Computed values

formula & space group & system & functional & remark & result \\
\hline
bare (0001) β-Si$_{3}$N$_{4}$ & - & surface N atom (bonded to H and 2 Si; 0.3 Å below the adsorbate-free surface's top heavy atom) beside reacted HF (split into F (on Si) and H (on N)), at a coverage of 0.67/nm² & r2SCAN on r2SCAN+rVV10 geometries & the surface is metastable, as it has a lower form; other products may be lower & Bader atomic charge q(N) in the electronic ground state -1.97 e; Bader charge of N with the core hole (hole charge included) -1.55 e \\
amorphous InGaZnO$_{4}$ surface with OH at an areal density of 6.9 nm⁻² & - & N atom (in C6H18N3Ti; bonded to 2 C and Ti; one of 2 alike) of the adsorbed product of the step O-H* + Ti(NMe2)4 → O-Ti(NMe2)3* + HNMe2, at a coverage of 0.86/nm² & r2SCAN on r2SCAN+rVV10 geometries & one small patch, and a learned potential made the glass; the surface is metastable, as it has a lower form; the product may have lower forms & Bader atomic charge q(N) in the electronic ground state -1.22 e; Bader charge of N with the core hole (hole charge included) -1.19 e; Bader electrons gained by the adsorbate upon core-hole creation (overestimates the charge transfer) 0.24; highest minus lowest initial-state N 1s core-level shift (CLS) among like atoms 0.33 eV \\
Si$_{2}$N$_{2}$O & Cmc2$_{1}$, #36 & nearest-neighbor V$_{N}$–F$_{O}$ pair, defect charge of -2 & r2SCAN & - & net Bader charge of one nitrogen atom located 4.0 Å from the centre of the defect -2.30 e; net Bader charge of one oxygen atom located 4.3 Å from the centre of the defect -1.64 e; net Bader charge of one nitrogen atom located 4.5 Å from the centre of the defect -2.24 e; net Bader charge of one oxygen atom located 4.5 Å from the centre of the defect -1.65 e \\
pristine Rh(111) & - & N atom (in C6H18N3Si; bonded to 2 C and Si) of reacted SiH(NMe2)3 (split into C6H18N3Si (on Rh) and H (on Rh)), at a coverage of 1.01/nm² & r2SCAN on r2SCAN+rVV10 geometries & other products may be lower; the hole is probably overscreened in this small cell & Bader charge of N with the core hole (hole charge included) -1.32 e; Bader electrons gained by the adsorbate upon core-hole creation (overestimates the charge transfer) 0.71 \\
pristine W(110) & - & N atom (in C6H18N3Ti; bonded to 2 C and Ti) of the adsorbed product of the step Ti(NMe2)4 → Ti(NMe2)3* + NMe2*, at a coverage of 0.88/nm² & r2SCAN on r2SCAN+rVV10 geometries & the product may have lower forms & Bader atomic charge q(N) in the electronic ground state -1.24 e; Bader charge of N with the core hole (hole charge included) -1.18 e; Bader electrons gained by the adsorbate upon core-hole creation (overestimates the charge transfer) 0.75 \\
Fe & Im$\bar{3}$m, #229 & N trapped at a vacancy, ferromagnetic state, N–Fe coordination number 5 & RPBE & - & Bader charge on N -1.10 e; V$_{Bader}$(N) 9.2 Å³; N magnetic moment 0.13 μB; change in total magnetic moment relative to the perfect crystal -1.4 μB \\
α-cristobalite SiO2(101) with 4.9 single silanols per nm² & - & N atom (in a molecule with no bond to the surface; bonded to 2 C and Si; accepting an H bond from O; one of 2 alike) of intact adsorbed SiH2(NEt2)2, coverage 0.61 per nm² & r2SCAN on r2SCAN+rVV10 geometries & - & Bader atomic charge q(N) in the electronic ground state -1.55 e; Bader charge of N with the core hole (hole charge included) -1.34 e; Bader electrons gained by the adsorbate upon core-hole creation (overestimates the charge transfer) 0.09 \\
clean TiN(100) surface & - & N atom (bonded to H and 2 C) of intact adsorbed imidazole, at a coverage of 0.86/nm² & r2SCAN on r2SCAN+rVV10 geometries & the hole is probably overscreened in this small cell; a charge-transfer final state, so the main line may lie higher & Bader charge of N with the core hole (hole charge included) -1.26 e; Bader electrons gained by the adsorbate upon core-hole creation (overestimates the charge transfer) 1.04 \\